Computed values

rev-vdW-DF2 run on C substituted for one Ta atom 0.9 Å beneath the N-terminated (10-11) surface of ε-TaN, C displaced from the lattice site after relaxation (remark: this method missed its lab check on pure metals; a host atom moved far off its site) finished: substitution energy of C for Ta (C referenced to gas-phase CH4 minus 2 H2, Ta to solid Ta) = 4.25 eV, segregation energy relative to the equivalent site 3.3 Å below the surface (negative if this site is favored) = -2.35 eV
RPBE on rescaled rev-vdW-DF2 geometries run on B in place of one Ni atom 0.2 Å below the Al/Ni-terminated NiAl(110) surface (remark: the same calculation in rev-vdW-DF2 missed its lab check on pure metals) finished: substitutional formation energy E_f (μ_B from gaseous BH3 minus 3/2 H2, μ_Ni from ferromagnetic solid Ni) = 1.42 eV, segregation energy relative to the equivalent site 4.2 Å below the surface (negative if this site is favored) = -0.54 eV
DFT (r2SCAN) run on amorphous Ru50Ta50 with one Ru atom replaced by Sn, averaged over sites (remark: not checked against measurements; a learned potential made the glass; only 2 sites gave a value) finished: E_sub with μ_Sn and μ_Ru set to the bulk elements = 0.55 eV
BEEF-vdW on rescaled rev-vdW-DF2 geometries run on P_Rh substitutional defect 3.3 Å beneath the Si-terminated MnP-type RhSi(011) surface, b < a < c setting (remark: the same calculation in rev-vdW-DF2 missed its lab check on pure metals; a whole plane shifted sideways, so it may depend on the slab's size) finished: ΔE for host + PH3(g) → host with P in place of one Rh + 3/2 H2(g) + Rh(s) = 2.76 eV
r2SCAN+rVV10 on rescaled rev-vdW-DF2 geometries run on S in place of one Ta atom 1.2 Å below the Si-terminated TaSi2(10-12) surface, S relaxes off the site (remark: the same calculation in rev-vdW-DF2 missed its lab check on pure metals; metastable, as the impurity lies lower away from the site) finished: ΔE for host + H2S(g) → host with S replacing one Ta + H2(g) + Ta(s) = 1.67 eV, segregation energy relative to the equivalent site 4.2 Å below the surface (negative if this site is favored) = -2.76 eV
rev-vdW-DF2 run on one silver atom replacing a host atom in the outermost atomic plane of the stepped (211) face of iridium (remark: this method missed its lab check on pure metals) finished: reaction energy ΔE for host + Ag(s) → Ag-substituted host + Ir(s) = -0.46 eV, segregation energy relative to the equivalent site 4.6 Å below the surface (negative if this site is favored) = -2.01 eV
rev-vdW-DF2 run on Si-terminated C54-TiSi2(111) surface with one Si atom at 0.6 Å depth replaced by Sb, indexed with a < b < c, Sb off-site after relaxation (remark: this method missed its lab check on pure metals; the clean surface is partly reconstructed) finished: ΔE for host + SbH3(g) → host with Sb in place of one Si + 3/2 H2(g) + Si(s) = -1.74 eV, segregation energy relative to the equivalent site 4.4 Å below the surface (negative if this site is favored) = -1.45 eV
BEEF-vdW on rescaled rev-vdW-DF2 geometries run on substitutional Zn at a site 3.7 Å below the Rh(100) surface (remark: the same calculation in rev-vdW-DF2 missed its lab check on pure metals) finished: reaction energy ΔE for host + Zn(s) → Zn-substituted host + Rh(s) = -0.42 eV